## non-crystalline In-Zn oxide of metal composition In:Zn = 1:1, O atom (bonded to 2 In and 2 Zn; 2.90 Å from the defect) at an O vacancy holding two H (charge +2; as one H on metal and a hydroxyl; the missing O was bonded to 3 In and 1 Zn; nearest metals Zn at 1.9 Å, In at 2.2 Å, In at 2.2 Å, In at 2.7 Å and Zn at 3.3 Å)
LAK on r²SCAN geometries results
remark: such values missed their lab check; a learned potential made the glass; the structure isn't a minimum in HSE06; the sign means little, as η is near 1
¹⁷O quadrupole coupling constant (C_Q): -1.13 MHz

## magnesium-doped tetragonal Hf₀.₅Zr₀.₅O₂ (space group P42/nmc) with Mg on 6.25% of its cation sites and compensating vacancies on 3.12% of its O sites, coherent with the (111) plane of the polar phase at +2% biaxial strain, in its own most stable orientation, one SQS supercell (Hf₁₅Zr₁₅Mg₂O₆₂)
r²SCAN+rVV10 results
remark: the tetragonal cell is distorted, and is tetragonal only on average
mean Born effective charge on Mg atoms: 2.23 e
mean Born effective charge on Hf atoms: 5.15 e
mean Born effective charge on Zr atoms: 5.28 e
mean Born effective charge on O atoms: -2.59 e

## oxygen vacancy in a TiN(001)/a-HfO₂/TiN(001) electrode stack, distance to the outermost electrode plane 2.0 Å, interface 1, neighbours: 2 Hf, 1 Ti, sheet density 8.6×10¹³ cm⁻²
PBEsol results
remark: one site in one model; not checked against measurements
defect formation energy at the electrode Fermi level, referenced to O₂ molecules: 5.64 eV
energy cost of moving oxygen from this site to an interstitial site deep in the electrode (negative when favourable): 7.19 eV
reaction energy for O scavenging from this site by an existing N vacancy in the electrode (negative = exothermic): 1.32 eV
ΔE_seg of O from this site to the nearer interface (negative = favourable): 1.88 eV

## clean Si(001)-2×1, band of the Si-H stretch of SiH bonded to C and two Si (one mode per cell) at the reacting site after the step Si2H6(g) → Si2H5* + H* (at the two atoms of one dimer (bare Si and bare C)), 2.4 nm² cell
rev-vdW-DF2 results
remark: the product may have lower forms
harmonic frequency: 2077 cm^-1

## β-Si₃N₄(0001) with 6.0 NH₂/nm² and 6.0 NH/nm², band of the rock of NH2 bonded to Si (one mode per cell) at the reacting site after the step N-H* + SiMe3Cl → N-SiMe2Cl* + CH4, 1.5 nm² supercell
r²SCAN+rVV10 results
remark: not checked against measurements; the product may have lower forms; less sure, as it couples to atoms that were held
IR intensity per cell from the dynamic dipole normal to the surface: 3.7 km/mol

## gaseous RuF2Cl2, name: dichlorodifluororuthenium
PBE0-D3(BJ)//ωB97X-D3(BJ) results
remark: not checked against measurements; a ground state's spin is unsure
vertical ionization potential: 10.31 eV
adiabatic IP: 10.13 eV
vertical EA: 3.21 eV
adiabatic electron affinity EA_ad: 4.45 eV

## B–N bond cleavage in B(OH)₂-NHSiH₃ (a cluster model of SiBN) by HF₂⁻ in aqueous solution, 3 extra explicit H2O, [etchant] = 1 M, associative alternative to the lowest pathway found
PBE0-D3(BJ)/SMD//B3LYP-D4 results
remark: this method missed its lab check
activation free energy at 25 °C (largest rise from the reactants or any earlier minimum): 85.4 kJ/mol

## NH₂NH on Mo(110) with 3.6 preadsorbed Br atoms per nm², 1.12 nm² surface supercell
rev-vdW-DF2 results
shortest adsorbate-to-substrate N–Mo bond distance: 2.12 Å
r(N–H) within the adsorbate: 1.03 Å
N-N bond length of the adsorbed species: 1.46 Å

## α-quartz silica (P3₂21), Sc_Si defect, dopant-favourable growth limit, (Δμ_Sc, Δμ_Si) = (-8.22, -6.86) eV with respect to the elements
r²SCAN with HSE06 band edges results
remark: not converged with the cell's size; an unsure finite-size correction; not checked against measurements
E_f(q = +3, E_F = E_VBM): 2.71 eV

## tetragonal (P42/nmc) HfO2 with Al on 6.25% of the cation sites, Ti on 3.12% of the cation sites and compensating vacancies on 1.56% of the O sites, stress-free, one quasi-random Hf29Al2TiO63 cell
r²SCAN+rVV10 results
remark: not checked against measurements; the tetragonal cell is distorted, and is tetragonal only on average
shortest cell edge in the pseudocubic setting: 5.034 Å
intermediate pseudocubic lattice constant: 5.045 Å
longest edge of the pseudocubic cell: 5.171 Å

## m-HfO₂ (011) slab in vacuum (P21/c, 8 cation layers), both surfaces substituted, each with 1 × (3 O → 2 N) per 37 Å²
r²SCAN+rVV10 results
remark: not checked against measurements
surface energy σ (mean of both faces, relative to the crystal and free NH3 and H2O at 0 K): 4.2 J/m^2
formation energy relative to bulk monoclinic P21/c and gas-phase NH₃ and H₂O at 0 K: 1226.9 meV per cation
ΔE per 3 O → 2 N substitution (vs. bare film, NH₃ in, H₂O out, negative if favorable): 5.200 eV
size of the vacuum-level shift from one face to the other: 0.00 eV
shift in bulk-based ionization potential from the bare-slab value (averaged over both surfaces): -0.40 eV

## adsorbed CH₂ on the silicon-terminated (210) surface of HfSi (indexed with b < c < a)
rev-vdW-DF2 results
total net Bader charge summed over the adsorbate atoms: -1.20 e
ΔΦ upon adsorption (1 adsorbate per 1.07 nm²): -0.19 eV
highest adsorbate normal-mode frequency (harmonic approximation): 2883 cm^-1